Calculated properties

Al4PtRh3 [Pmmm] by DFT (PBEsol) (remark: without LO-TO splitting) → highest-frequency Γ mode without LO–TO splitting 337 cm-1